amorphous indium-gallium oxide (3:1 In:Ga), O atom (bonded to 3 In; 3.22 Å from the defect) at interstitial H (charge -1; as H on metal; nearest metals In at 1.9 Å, In at 2.0 Å, In at 3.2 Å, In at 3.4 Å and In at 3.5 Å)
functional: DFT (r2SCAN)
remark: such values missed their lab check; a learned potential made the glass; usually not the lowest form at this charge
quadrupole coupling C_Q of ¹⁷O: 5.06 MHz
field-gradient asymmetry η: 0.18